Calculated properties

SiBr3I on Si-terminated C54-TiSi2(111)
functional: rev-vdW-DF2
shortest bond from adsorbate I to surface Ti: 3.15 Å
longest Br-Si bond length within the adsorbate: 2.23 Å
Si-I bond length within the adsorbate: 2.54 Å